AM05 gives beta-GaAlO3 (-2% (001) biaxial strain) a direction-averaged hole mass mh (harmonic mean) of 2.872 m_0.
BLYP predicts that Ba8Sb4OH2 (I4/mmm) (remark: doubtful: it includes the strain energy of another functional's geometry) has a formation energy of -1.2 eV atom⁻¹.